{"formula": "Cr2FePt9", "sg": "P4/mmm", "case": "neutral Pt-on-Fe antisite, 48-atom cell", "xc": "DFT (PBEsol)", "density of states within about 0.4 eV of the Fermi level [states/eV per atom]": 1.139, "spin polarisation near the Fermi level [%]": 31.65, "net spin moment of the cell [μB]": 33.88, "largest spin moment on one atom [μB]": 3.322}
{"formula": "Mn₈NbRu₃", "sg": "P3m1, No. 156", "xc": "DFT (PBEsol)", "density of states within about 0.4 eV of the Fermi level [states/eV per atom]": 1.133}
{"formula": "Al₇Cu₅Zr", "sg": "C2, No. 5", "xc": "DFT (r2SCAN)", "lattice constant a [Å]": 9.929, "lattice constant b [Å]": 8.510, "lattice constant c [Å]": 5.055}
{"formula": "B₄Mn₂Ta", "sg": "Immm, No. 71", "xc": "hybrid DFT (HSE06)", "calculated band gap [eV]": 0.00}
{"formula": "CuNi (1 0 0)", "sg": "Pnma, No. 62", "case": "10.5 Å film", "xc": "DFT (PBEsol)", "remark": "doubtful", "magnetic moment [μB per atom]": 0.14}
{"formula": "AuCoNa₂O₄ (0 1 0)", "sg": "Amm2, No. 38", "case": "9.0 Å film", "xc": "hybrid DFT (HSE06)", "remark": "not the ground state", "magnetic moment [μB per atom]": 0.25}
{"formula": "Al₂NY₆", "sg": "Fm3̄m, No. 225", "xc": "DFT (r2SCAN)", "density of states within about 0.4 eV of the Fermi level [states/eV per atom]": 0.752}
{"formula": "Sn2PbTeO4Br2", "sg": "Amm2", "xc": "MACE-MPA-0 (machine-learned potential)", "elastic Debye temperature [K]": 201.0}
{"formula": "BaCuScSe₃", "sg": "P2₁/m, No. 11", "xc": "DFT (PBEsol)", "volume [Å³ per atom]": 24.1}
{"formula": "CdS₃TeZn₃", "sg": "Cm, No. 8", "xc": "hybrid DFT (HSE06)", "calculated widest gap near the Fermi level [eV]": 1.207, "calculated gap between filled and empty levels [eV]": 1.207}
{"formula": "Mo₃Se₈V", "sg": "P6̄m2, No. 187", "xc": "r²SCAN+rVV10", "lattice constant a [Å]": 3.315, "lattice constant c [Å]": 26.05}
{"formula": "Ca2TiRh4As3", "sg": "P-4m2", "case": "neutral Ca interstitial, 30-atom cell, from the pure elements", "xc": "PET-OMAD-S (machine-learned potential)", "formation energy [eV]": 3.01}
{"formula": "AlFe₂Ti₃", "sg": "P4/mmm, No. 123", "xc": "DFT (PBEsol)", "density of states within about 0.2 eV of the Fermi level [states/eV per atom]": 0.732}
{"formula": "PbSO3", "sg": "P21/m", "case": "(010) surface, 10.6 Å film", "xc": "HSE06@PBE", "calculated band gap [eV]": 4.15}
{"formula": "Rb2PdCl3I", "sg": "Amm2", "xc": "r²SCAN-L", "calculated smallest direct gap [eV]": 1.285}
{"formula": "AgCaS₃Y", "sg": "P2₁/m, No. 11", "xc": "DFT (PBEsol)", "hole mass (harmonic mean over directions) [m_e]": 0.555}
{"formula": "MoNNa₅O₄", "sg": "Cmcm, No. 63", "xc": "B3PW91", "calculated widest gap near the Fermi level [eV]": 4.404, "calculated gap between filled and empty levels [eV]": 4.404}
{"formula": "InPt₆W", "sg": "P4/mmm, No. 123", "case": "neutral Pt vacancy defect (Vac(Pt)) (next to 4 In and 8 Pt), 32-atom cell, from the pure elements", "xc": "SevenNet-0 (machine-learned potential)", "formation energy [eV]": 0.86}
{"formula": "AsCu₂K₄Sb", "sg": "Amm2, No. 38", "case": "neutral As antisite on the Cu site (As(Cu)), 32-atom cell", "xc": "hybrid DFT (HSE06)", "calculated widest gap near the Fermi level [eV]": 1.076, "calculated gap between filled and empty levels [eV]": 1.076}
{"formula": "Nb2VS6", "sg": "P-31m", "xc": "MACE-MPA-0 (machine-learned potential)", "remark": "doubtful: it includes the strain energy of another functional's geometry", "energy of mixing from VS2 and NbS2 in the P-3m1 structure [meV/atom]": 3.878}
{"formula": "AgC₂Li (112̄0)", "sg": "P6̄m2, No. 187", "case": "7.5 Å film", "xc": "HLE16", "calculated smallest direct gap [eV]": 2.528}
{"formula": "Mn₅MoV₄", "sg": "P4/mmm, No. 123", "xc": "DFT (r2SCAN)", "lattice constant a [Å]": 2.870, "lattice constant c [Å]": 14.47, "density [g/cm³]": 8.000, "mean distance to the nearest neighbour [Å]": 2.482, "shortest distance between two atoms [Å]": 2.472}
{"formula": "TaIrZn2", "sg": "I-4m2", "case": "neutral Zn vacancy (site 2 of 2), 32-atom cell, from the pure elements", "xc": "DFT (r2SCAN)", "formation energy [eV]": 0.55}
{"formula": "GeMnNa₂O₄", "sg": "Pc, No. 7", "case": "neutral Na vacancy defect (Vac(Na)) (site 1 of 2), 32-atom cell", "xc": "DD-RSH-CAM", "remark": "doubtful", "calculated widest gap near the Fermi level [eV]": 2.700}